1. GeTi2SnO8 (R3m): HSE06 hybrid DFT (remark: doubtful: it includes the strain energy of another functional's geometry) E_mix (ref. GeTi3O8 and GeSn3O8, both R3m) -8.309 meV per atom